Calculated properties

With rev-vdW-DF2, we obtain for Al<sub>2</sub>S<sub>2</sub>IBr in Cm (strained +3.6% in shear between [010] and [100]) a frequency of the lowest Γ-point optical mode (negative values denote imaginary frequencies) of 36.27 cm^-1.